DFT results

Calculations on rhombohedral BiAsTe2S (R3m) with HSE06 hybrid DFT yield a computed VBM–CBM gap of 0.57 eV.
With GGA-PBEsol, we obtain for hexagonal Sc2Nb2SnC3 (P6_3/mmc) a cell volume per atom of 14.0 Å³ per atom.
With r²SCAN with the gap of HSE06, with independent particles, we obtain for tetragonal NaCd2AlTe4 (I-42m) (gap: HSE06, wavelength: 248, period: 100, width: 30, height: 150) a Re(ñ) of the film at 248 nm of 2.72 and a film k at 248 nm of 1.72.
With PBEsol, with independent particles, we obtain for Sn5SiO3 (P21) (gap: HSE06, wavelength: 365, period: 100, width: 30, height: 150) a Re(ñ) of the film at 365 nm of 2.46 and a film k at 365 nm of 2.74.
Calculations on cubic FeTiTe (F-43m) (temperature: 300, bands: hse06, carriers: holes, doping: 19) with phonons at Γ and the response to a field (r²SCAN) yield a static dielectric constant used in AMSET of 35.4 and an effective polar-optical-phonon (POP) energy of 45 meV.
With phonons at Γ and the response to a field (r²SCAN+U), we obtain for monoclinic Pb2WO5 (C2/m) (temperature: 900, bands: hse06, carriers: electrons, doping: 19) a static dielectric constant used in AMSET of 18.1 and an effective polar-optical-phonon (POP) energy of 28 meV.
Calculations on orthorhombic La3Lu5Pd4 (Pmm2) with r2SCAN meta-GGA yield a formation energy from the elements of -0.59 eV atom⁻¹.
With r2SCAN meta-GGA, we obtain for the (010) surface of Cs2Rb8Cr11Te16 (P1) a γ_surf of 0.12 J/m².
Calculations on the (331) face of cubic LiCuSe (F-43m) with r2SCAN meta-GGA yield a γ_surf of 0.39 J/m².
With r2SCAN meta-GGA, we obtain for rhombohedral CeCmO4 (R-3m) a formation energy from the elements of -3.36 eV atom⁻¹.
With r2SCAN meta-GGA, we obtain for RbIrTaO6 (Imm2) a cell volume per atom of 15.2 Å³ per atom.
With r2SCAN meta-GGA, we obtain for ScNbB4 (P6/mmm) a bulk resistivity at room temperature of 8.2 micro-ohm cm.